Simulation summary

According to HSEsol, monoclinic NiBa2Ge (#8) has a volume of 35.3 Å³/atom.
According to HSE06 hybrid DFT, monoclinic Al2In4NSbAs4 (#6) (+1.5% uniaxial deformation along [100], cell otherwise fixed) has an energy relative to the unstrained cell of 1.983 meV/atom and a uniaxial stress, positive in tension of 1.664 GPa.
According to DFT (PBEsol), LaEr2In (P4/mmm) (remark: doubtful: the run may have ended in a false, metastable or unconverged electronic or spin state) has a formation energy of -0.26 eV/atom.
According to PET-MAD-S 1.6 (machine-learned potential), rhombohedral BaRbF3 (#161) has a volume of 23.5 Å³/atom.
At the DFT (PBEsol) level, hexagonal Rh3Sb (#194) shows a volume of 14.9 Å³/atom.
According to N12, cubic SnInAu (#216) has a formation energy of -0.14 eV/atom.
According to HSE06 hybrid DFT, TiO2(B) (C2/m) (remark: doubtful: it includes the strain energy of another functional's geometry) has an energy relative to the anatase structure of 1.11 meV/atom.
At the HSE12s level, SrMgSe2 (R3m) shows a theoretical band gap of 3.08 eV.
At the r²SCAN+D3(BJ) level, monoclinic Sn2TiZrS2Se6 (#8) shows a volume of 24.3 Å³/atom.
At the PET-OMAD-S (machine-learned potential) level, rhombohedral TaAgCl6 (#148) shows a volume of 24.2 Å³/atom.
According to rigid-ion Morse (force field), Mg4ZnO5 (I4/m) (+1.5% biaxial strain in the (100) plane, other dimensions held) has an energy relative to the unstrained cell of 5.122 meV/atom and a mean in-plane stress, positive in tension of 5.551 GPa.
At the DFT-LDA level, monoclinic SnZrSe2Te2 (#12) (remark: doubtful: it includes the strain energy of another functional's geometry) shows a formation energy of -0.63 eV/atom.
At the r²SCAN+D3(BJ) level, tetragonal LuSb2O4Cl (#123) ((100)-plane biaxial strain: +0.8%) shows a static dielectric constant of 35.0.
At the PBEsol+SOC level, cubic FeSr3O (#221) shows a net magnetic moment of 0.46 μB/atom.
According to r2SCAN meta-GGA, monoclinic CdZn5MgO7 (#8) has a formation energy of -1.72 eV/atom.
According to r²SCAN+rVV10+SOC, trigonal TiTa2Si2C5 (#156) ((11-20)-plane biaxial strain: -3%) has a density of states within about 0.2 eV of the Fermi level of 0.235 states/eV per atom.